Computed values

monoclinic ZrO2 (space group P21/c), F on O's site next to Sr on Zr's site, charge 0, spin 1/2, on the O site with 3 Zr at a mean 2.09 Å, about C1 symmetry, nucleus: Zr with 7 O at 2.04 to 2.31 Å, 3.94 Å from the atom with the most spin
functional: DFT-HSE06
remark: this charge is never the stable one; the isotropic part is numerically unsure by about 3 MHz; the isotropic part lacks core polarization
⁹¹Zr hyperfine interaction tensor eigenvalue closest to zero: -5.03 MHz
zirconium-91 principal hyperfine coupling (intermediate in magnitude): -5.14 MHz
⁹¹Zr hyperfine interaction tensor eigenvalue of greatest magnitude: -16.7 MHz